DFT results

amorphous InGaZnO4 of low density (5.53 g/cm³), O atom (bonded to 2 Ga and 1 Zn at 1.79 to 2.07 Å), defect-free, quenched sample 5
functional: r2SCAN with semicore states
remark: such values missed their lab check; a learned potential made the glass
quadrupole coupling C_Q of ¹⁷O: 5.27 MHz